* amorphous InGaZnO₄ quenched at 270 K/ps, Ga atom (bonded to 5 O at 1.82 to 2.12 Å), non-defective cell, melt-quench realization 8: r2SCAN with semicore states (remark: such values missed their lab check; a learned potential made the glass) ⁷¹Ga QCC (C_Q) 21.8 MHz
* gas-phase dissociation TeMe(NHMe)⁻ → Te(NHMe)⁻ + CH3: ωB97M-V//ωB97X-D3(BJ) (remark: not checked against measurements; the ion is at best metastable) dissociation energy D_0 0.56 eV
* vacuum-separated HfO₂ (101) slab containing 5 cation planes and constructed from the tetragonal structure (space group P42/nmc), indexed with a = 3.6 Å, b = 3.6 Å, c = 5.2 Å, coverage of 6 H₂O per 45 Å² on each surface: r2SCAN+rVV10 (remark: not checked against measurements) σ_surf along the 7.13 Å cell vector (tension-positive convention) -0.96 N/m, τ⊥ (surface stress normal to the 7.13 Å cell edge, tension positive) 1.42 N/m, absolute value of the shear surface stress τxy with x parallel to the 7.13 Å lattice vector 0.20 N/m
* single gas-phase pair of neutral Mg and Tl atoms, lowest state found, impact parameter b = 0, vs. Ecm: scalar-relativistic MP2 (remark: not checked against measurements; lacks spin-orbit coupling, which matters here) closest-approach distance at 1 eV 2.232 Å, closest-approach distance at 3 eV 1.991 Å, closest-approach distance at 10 eV 1.653 Å, closest-approach distance at 30 eV 1.349 Å, closest-approach distance at 100 eV 1.057 Å, closest-approach distance at 300 eV 0.807 Å
* nickel copper antimonide (NiCuSb₂) [P-3m1], orientation-averaged, single crystal, diffuse surface scattering (p = 0): r2SCAN + SOC + a Boltzmann size-effect model (remark: not checked against measurements; its bulk resistivity comes from a calculation that missed its lab check) ρ(295 K) of a square wire, w = h = 5 nm 34.9 micro-ohm cm, ρ(295 K) of a square wire, w = h = 10 nm 22.3 micro-ohm cm, ρ(295 K) of a square wire, w = h = 20 nm 15.9 micro-ohm cm, ρ(295 K) of a square wire, w = h = 50 nm 12.1 micro-ohm cm
* gaseous Si(CH2Ph)Cl3⁻, doublet, anion of: (benzyl)trichlorosilane: ωB97X-D3(BJ) minimum Cl atomic spin population (Hirshfeld) 0.05, highest Cl Hirshfeld spin population 0.18
* model SiOCH: methylated a-SiO₂, 2.8 Si-CH₃ nm⁻², 1.4 OH nm⁻², tricarbonyl(trimethylenemethane)ruthenium adsorbed on a full inhibitor layer of HCOOH (bound by HCOOH + OH* → CHO2* + H2O; 1.4 per nm²), A = 1.45 nm² per cell: transition-state theory on HSE06-D3(BJ)//r2SCAN+rVV10 (remark: not checked against measurements; one patch of a glass that a learned potential made; the slab may have a lower form; with estimated vibrations) 150 °C rate constant for desorption as the intact molecule, as log10(k/s⁻¹) 12.1
* the gas-phase reaction InMe2(NEt2) → InMe2(NHEt) + C2H4: ωB97M(2)//PBE0-D3(BJ) (remark: not checked against measurements) Δ‡H at 298 K (one step) 261.9 kJ/mol
* single gas-phase pair of neutral P and S atoms, unrestricted formalism, lowest electronic state obtained: scalar-relativistic r2SCAN ⟨S²⟩ at 0.4 Å 3.76, ⟨S²⟩ at 0.45 Å 3.76, ⟨S²⟩ at 0.5 Å 3.76, ⟨S²⟩ at 0.6 Å 0.75, ⟨S²⟩ at 0.7 Å 0.75, ⟨S²⟩ at 0.8 Å 0.75
* hydrogenated amorphous carbon (a-C:H) with 36% H (modelled as C96H54), one Kr atom, at one cell's bottleneck, in a ring of 24 C atoms, centred 1.75 Å from the nearest atom of the undisturbed glass, closest contact Kr to H 2.17 Å: transition-state theory on r2SCAN+rVV10 (remark: not checked against measurements; the glass is a bond-switching model; uncertain by an order of magnitude or more; a real film may be far more permeable) cell-specific log10 permeability (mol/(m s Pa), dilute gas, T = 25 °C) -52.2, cell-specific log10 permeability (mol/(m s Pa), dilute gas, T = 200 °C) -38.2, cell-specific log10 permeability (mol/(m s Pa), dilute gas, T = 400 °C) -31.1
* an adlayer of atomic C on Co(0001), 0.85 nm² cell: rev-vdW-DF2 eΦ at an adsorbate coverage of 1.2 per nm² 5.32 eV, mean net charge per adsorbate from Bader analysis, coverage 1.2 per nm² -0.63 e
* Ti_Mo in free-standing monolayer 2H-MoS₂: HSE06 (remark: such values missed their lab check) (−/2−) double acceptor level above the valence band 1.87 eV, (−/2−) double acceptor level below the conduction band 0.35 eV, charge-state transition energy E(-1/-2) on the absolute vacuum scale -4.50 eV
* aluminum nitride (AlN), O-Si pair (O(N)–Si(Al)), in the q = 0 charge state: r2SCAN Bader atomic charge at a single Al site (distance to defect centre: 2.9 Å) 2.40 e, Bader atomic charge at a single Al site (distance to defect centre: 3.3 Å) 2.40 e, average net Bader charge of 2 nitrogen atoms at a distance of 3.5 Å from the defect centre -2.39 e, Bader atomic charge at a single N site (distance to defect centre: 3.6 Å) -2.38 e, Bader atomic charge at a single N site (distance to defect centre: 3.7 Å) -2.38 e, average net Bader charge of 3 aluminum atoms at a distance of 4.1 Å from the defect centre 2.40 e
* initially clean Ru(0001) after adsorption of 23.8 H atoms per nm², surface area of 0.76 nm² per cell: r2SCAN+rVV10 (remark: from a provisional projection) average ICOHP(H–Ru) (added H at fcc site, bound to 3 Ru) -1.61 eV, mean hydrogen–ruthenium bond order from ICOBI for added hydrogen bound to 3 ruthenium atoms in a face-centered cubic hollow site 0.23
* the gas-phase dissociative ionization e⁻ + IrF2 → IrF⁺ + F + 2 e⁻: B2GP-PLYP-D3(BJ)//ωB97X-D3(BJ) (remark: not checked against measurements) reaction threshold energy from thermochemistry at 0 K 14.25 eV
* NH3 adsorbed on fluorinated hexagonal La2O3(0001), with 15.0 F per nm², adsorbed as the whole molecule, 0.83 per square nanometre: ωB97M-V//r2SCAN+rVV10 (remark: not checked against measurements; one of several forms of this termination; the surface is metastable, as it has a lower form) E_ads (negative for stable adsorption) -0.93 eV
* C54 TiSi2(001) / CsCl-type RhAl(110) junction, written from lowest layer to highest, supercell of 5:8 surface cells, strained by no more than 1%, each crystal's close-packed rows at 23° to those just beneath, a-axis shortest, c-axis longest: r2SCAN (remark: this method missed its lab check; an idealized interface; it has moments that may be an artifact) work of adhesion per unit area for RhAl atop TiSi₂ 2.76 J m-2
* the aqueous cleavage of the W-O bond of WO2(OH)-OWO2OH (a cluster model of WO3) by HF, 3 further explicit waters, etchant at 1 mol/L, a path on which the metal first binds the new group: PBE0-D3(BJ)/SMD//B3LYP-D4 (remark: this method missed its lab check; in ωB97M-V/SMD it lies below a neighboring minimum, so is no barrier from that side; includes the metal's uptake of water; the metal may hold too few waters; forms with a further bridge, which can be much lower, were left out) G(TS1) − G(separated reactants) for W–F formation at 25 °C -6.6 kJ/mol
* P at the Mo(110)/TaN(0001) coincidence interface with Ta-terminated WC-type TaN, interfacial solute density of one atom per 1.05 nm², 15:14 surface cells in coincidence at 0.4°, TaN side strained by 1.4% and -0.7%: RPBE (remark: the same calculation in r2SCAN missed its lab check; an idealized interface, with no sites tried inside the TaN) Rice-Wang change in work of separation per solute atom, solute on the TaN fracture surface (negative if embrittling) -2.05 eV
* CF₂⁻ + CH₃⁺ ion-pair channel of gas-phase CH₃CF₂ under electron impact, parent molecule: 1,1-difluoroethyl radical: ωB97M-V//ωB97X-D3(BJ) (remark: not checked against measurements) reaction threshold energy from thermochemistry at 0 K 12.07 eV
* clean silicon (100) surface with p(2×2) dimer buckling, band of the antisymmetric C-H stretch of CH3 bonded to Si (6 modes per cell) at the reacting site after the step SiMe3(NMe2) → SiMe3* + NMe2*, in-plane cell area of 1.2 nm²: rev-vdW-DF2 (remark: the product may have lower forms) intensity-weighted mean harmonic frequency 2998 1/cm
* SiH₂F₂(ads) on CoSi₂(111) with Si termination: rev-vdW-DF2 fluorine–silicon bond length in the adsorbate 1.60 Å, silicon–hydrogen bond length in the adsorbate 1.48 Å
* HCHO on the silicon-terminated IrSi(011) surface, Miller index referred to axes b < a < c: detailed balance with unit sticking on r2SCAN+rVV10//rev-vdW-DF2 (remark: the same calculation in rev-vdW-DF2 missed its lab check on binding energies) log₁₀ of the desorption rate coefficient in s⁻¹ at 200 °C -4.7, log₁₀ of the desorption rate coefficient in s⁻¹ at 300 °C -0.9, log₁₀ of the desorption rate coefficient in s⁻¹ at 400 °C 1.8
* titanium silicide (TiSi₂) [Fddd], suspended (010)-oriented film, 0.62 nm in thickness,, a < b < c, 9 atomic layers thick, both surfaces Si-terminated, cut 0.72 Å above the next Ti plane, T = 300 K, transport along [100]: RPBE on rescaled r2SCAN geometries (remark: not checked against measurements) ballistic conductance normalised to width 3.98 G₀/nm, area-normalized ballistic conductance 0.494 ×10¹⁵ S/m², conductance per unit cross section relative to bulk in the ballistic limit 0.747, σ/σ_bulk (same constant τ) 0.468